Computed values

1. Zr3GeO (Cmcm, orthorhombic), (110) surface plane, 6.7 Å thick layer: PBEsol electron work function 3.5 eV
2. osmium indium oxide OsInO4 (P21/c, monoclinic): r2SCAN avg. distance from In to its 6 NNs 2.165 Å
3. Cs2NbOCl5 (I4mm, tetragonal), neutral Cl vacancy (site 2 of 2), supercell size: 36 atoms: r2SCAN (remark: doubtful) net μ_spin per cell 1 μ_B, max. atomic spin moment m_s 0.266 μ_B
4. ordered Cs0.5Rb0.5NaSe (P4mm, tetragonal), Na-site Pb, substituted fraction x = 1/8: r2SCAN net μ_spin per cell 1 μ_B, max. atomic spin moment m_s 0.271 μ_B
5. intermetallic Nb5Mo4Ru (P4/mmm, tetragonal): r²SCAN+SOC mean density of states in a window of roughly ±0.2 eV centred on E_F 0.538 states/eV per atom
6. Au8Cu4Bi (C2/m), Ni substituting for Au (14-fold site), 1 in 16: LDA mean density of states in a window of roughly ±0.4 eV centred on E_F 0.389 states/eV per atom
7. thallium copper tin selenide Tl2Cu2SnSe4 (Fmm2, orthorhombic), (110) surface plane, 8.0 Å thick layer: SOGGA electron affinity χ 4.3 eV
8. Si2GeSn (Ama2), neutral Si vacancy (next to 1 Ge and 3 Si), 32-atom cell, from the pure elements: PET-OMat-S (machine-learned potential) (remark: doubtful: a label or description may not fit the structure that was computed) formation energy -0.2 eV